{"compound": "ordered LaIn₀.₂₅Ga₀.₇₅(112̄0)", "space_group": "#166", "system": "10.6 Å thick film", "method": "r2SCAN", "mean nearest-neighbor separation [Å]": 3.197, "minimum interatomic distance [Å]": 3.114}
{"compound": "Hf4AuZnC2", "space_group": "P-6m2", "system": "(11-20) surface, 8.1 Å film", "method": "r2SCAN", "mean nearest-neighbor separation [Å]": 2.315, "film thickness (nucleus to nucleus) [Å]": 7.024, "minimum interatomic distance [Å]": 2.141}
{"compound": "LaAuGe(112̄0)", "space_group": "#187", "system": "8.8 Å thick film", "method": "r2SCAN", "mean nearest-neighbor separation [Å]": 2.731, "film thickness (nucleus to nucleus) [Å]": 6.900, "minimum interatomic distance [Å]": 2.513}
{"compound": "CdZn₂S₃(112̄0)", "space_group": "#160", "system": "5.8 Å thick film", "method": "HSE06", "mean nearest-neighbor separation [Å]": 2.319, "film thickness (nucleus to nucleus) [Å]": 4.455, "minimum interatomic distance [Å]": 2.249}
{"compound": "BeTlBr3", "space_group": "C2/m", "system": "(001) surface, 10.8 Å film", "method": "HSE06", "mean nearest-neighbor separation [Å]": 2.377, "film thickness (nucleus to nucleus) [Å]": 8.511, "minimum interatomic distance [Å]": 2.130}
{"compound": "AgIn₈(100)", "space_group": "#139", "system": "4.9 Å thick film", "method": "r2SCAN", "mean nearest-neighbor separation [Å]": 3.111, "film thickness (nucleus to nucleus) [Å]": 3.265, "minimum interatomic distance [Å]": 3.056}
{"compound": "AgCu6", "space_group": "R-3", "system": "(11-20) surface, 10.2 Å film", "method": "r2SCAN", "mean nearest-neighbor separation [Å]": 2.468, "film thickness (nucleus to nucleus) [Å]": 9.347, "minimum interatomic distance [Å]": 2.373}
{"compound": "Pb₄SnSe₂Te₃(010)", "space_group": "#8", "system": "6.7 Å thick film", "method": "HSE06", "mean nearest-neighbor separation [Å]": 2.842, "film thickness (nucleus to nucleus) [Å]": 4.571, "minimum interatomic distance [Å]": 2.519}
{"compound": "Sc₄Pd₂Al(0001)", "space_group": "#166", "system": "14.7 Å thick film", "method": "r2SCAN", "mean nearest-neighbor separation [Å]": 2.786, "film thickness (nucleus to nucleus) [Å]": 13.12, "minimum interatomic distance [Å]": 2.760}
{"compound": "RbCaSb(100)", "space_group": "#129", "system": "16.0 Å thick film", "method": "HSE06", "mean nearest-neighbor separation [Å]": 3.297, "film thickness (nucleus to nucleus) [Å]": 13.32, "minimum interatomic distance [Å]": 3.014}
{"compound": "MgZrN₂(001)", "space_group": "#62", "system": "11.1 Å thick film", "method": "HSE06", "mean nearest-neighbor separation [Å]": 2.064, "film thickness (nucleus to nucleus) [Å]": 9.384, "minimum interatomic distance [Å]": 1.929}
{"compound": "CsScCdCl₆(112̄0)", "space_group": "#149", "system": "13.3 Å thick film", "method": "HSE06", "mean nearest-neighbor separation [Å]": 2.572, "film thickness (nucleus to nucleus) [Å]": 13.36, "minimum interatomic distance [Å]": 2.306}